First-principles data

Within r2SCAN, Mg3Zn3SeO5 (space group R32, rhombohedral) (remark: doubtful: the cell and its end members may not have kept one structure) is found to have an alloy formation enthalpy from the P-6m2 parent compounds MgZnO2 and MgZnSe2 of 169.4 meV atom⁻¹.
Within PBEsol, MnBiO4(110) (space group I4_1/amd, tetragonal) (5.1 Å film) is found to have a total magnetic moment per atom of 0.3 μB/atom.
NpAu2Ge2 (space group Fmmm, orthorhombic) was studied in r²SCAN-L (remark: not the ground state), where its total magnetic moment per atom equals 0.8 μB/atom.
Within PET-OMat-S (machine-learned potential), MgCuZn2Se4 (space group I-42m, tetragonal) is found to have a bulk elastic modulus of 54 GPa.
Ag2SnS2Te (space group Cmc2_1, orthorhombic) was studied in HISS, where its electron effective mass m* equals 0.17 m0.
The (101) surface of Sc2O (space group I41/amd) (11.9 Å film) was studied in SCAN+rVV10, where its electronic density of states near the Fermi level (within about 0.2 eV) equals 0.825 states/eV per atom.
Within r2SCAN, the (100) surface plane of NiSb2O6 (nickel antimonate) (space group P4_2/mnm, tetragonal) (4.7 Å film) is found to have an EA of 6.2 eV.
LaY4In5 (space group P4/mmm) was studied in HISS, where its electronic density of states near the Fermi level (within about 0.4 eV) equals 0.432 states/eV per atom.
ScCuSnSe2Te(110) (space group Cmcm, orthorhombic) (11.3 Å film) was studied in r2SCAN, where its surface energy γ equals 0.3 J m-2.
Within BEEF-vdW, Fe at the Mn position (Fe_Mn) in MnZnGa2 (space group P4/mmm, tetragonal) (1 in 8) (remark: doubtful: it includes the strain energy of another functional's geometry) is found to have a substitution energy E_sub of 0.4 eV.
ScBi3Se4TeS (space group Cm, monoclinic) was studied in r²SCAN+rVV10, where its mean atomic volume equals 29 Å³/atom.
Within GLLB-SC, Y2Ga3ScN6 (space group C2, monoclinic) is found to have an electron effective mass m* of 0.24 m0.
Within MS0, a neutral vacant Sb site (Va_Sb) in B4PAsSb2 (space group I-42m, tetragonal) (32-atom cell, from the pure elements) (remark: doubtful: it includes the strain energy of another functional's geometry) is found to have a formation enthalpy of 4.6 eV.
Mg substituting for Ti (site 2 of 4) in Ti9NbZn2 (space group P4/mmm) (1 in 18) was studied in PBEsol, where its substitution energy E_sub equals 0.6 eV.
A (100) film of TaIr2Ga (about 8 Å thick ({110} on the underlying tetragonal axes)) was studied in PBEsol, where its unit cell dimension a equals 4.001 Å, its unit-cell parameter b equals 7.414 Å, its mean nearest-neighbor separation equals 2.672 Å and its out-of-plane distance between the outermost atoms equals 6.509 Å.
InAl4BAs6 (space group P3m1, trigonal) was studied in HSE06 (remark: doubtful), where its computed widest band gap in the vicinity of the Fermi level equals 0.308 eV.